[LAK ΔSCF on r²SCAN geometries] metal-insulator-metal stack of monoclinic (010) HfO2 with (001) TiN electrodes, Ti atom (bonded to 5 N at 2.02 to 2.17 Å and 1 O at 2.18 Å; bonded to the added O; 4.2 Å into the electrode from the electrode's outer plane) at O on N's site (4.2 Å into the electrode from the electrode's outer plane) in a stack (remark: atoms' shifts narrowly missed their lab check; one small model of the interface; the stack has a lower, rebuilt form): ΔBE (Ti 2p, same atom, with defect minus without) = -0.03 eV